| crystal | symmetry | system | method | remark | shortest distance from Re to its first shell of neighbours [Å] | longest distance from Re to its first shell of neighbours [Å] |
|---|---|---|---|---|---|---|
| ReMoO6 | P4/mmm | +2% biaxial strain in the (001) plane | LDA | doubtful | 1.864 | 1.881 |